compound  space group  system  theory  remark  result
monoclinic SnSi10C  Pm, monoclinic  neutral Si vacancy defect (site 7 of 10), cell size N_atoms = 48  r²SCAN  doubtful  total magnetization of the cell 0.000 Bohr magnetons; largest local spin magnetic moment μ_spin 0.000 Bohr magnetons
triclinic BaCuBiTe3  P-1, triclinic  neutral Bi vacancy defect, cell size N_atoms = 36  GGA-PBEsol  doubtful  total magnetization of the cell 0.195 Bohr magnetons; largest local spin magnetic moment μ_spin 0.022 Bohr magnetons
hexagonal CsGdS2  P63/mmc, hexagonal  Cl-on-S substitution, 1/16 substitution  GGA-PBEsol  doubtful  total magnetization of the cell 55.8 Bohr magnetons; largest local spin magnetic moment μ_spin 6.907 Bohr magnetons
trigonal ordered Mg0.25Zn0.75S  P3m1, trigonal  Cl-on-S substitution (site 7 of 8), 1/24 substitution  HSE  doubtful  total magnetization of the cell 0.500 Bohr magnetons; largest local spin magnetic moment μ_spin 0.009 Bohr magnetons
TiSi4C5  I-4  neutral Ti vacancy, 40-atom cell  AM05  -  total magnetization of the cell 2 Bohr magnetons; largest local spin magnetic moment μ_spin 0.203 Bohr magnetons
Zn4S3Te  R3m  neutral Zn vacancy (site 1 of 4), 32-atom cell  SCAN+rVV10  doubtful  total magnetization of the cell 0.222 Bohr magnetons; largest local spin magnetic moment μ_spin 0.044 Bohr magnetons
cubic Cs2NaBiCl6  Fm-3m, cubic  neutral Cs vacancy defect, cell size N_atoms = 30  r2SCAN+D4  -  total magnetization of the cell 1 Bohr magnetons; largest local spin magnetic moment μ_spin 0.063 Bohr magnetons
cubic Sn6SiO8  F-43m, cubic  Fe-on-Si substitution, 1/4 substitution  r2SCAN+rVV10  doubtful  total magnetization of the cell 4 Bohr magnetons